Simulation summary

Q: What does HSE06 on r²SCAN geometries give for an O atom (bonded to 1 Ga and 2 Zn; 3.58 Å from the defect) at interstitial H (charge +1; as a hydroxyl; nearest metals Zn at 2.5 Å, Zn at 2.5 Å, In at 2.8 Å, Zn at 3.4 Å and In at 3.5 Å) in low-density a-InGaZnO₄ model with ρ = 5.53 g·cm⁻³ (remark: such values missed their lab check; a learned potential made the glass)?
A: The ¹⁷O quadrupole coupling C_Q (eQV_zz/h) is 5.55 MHz.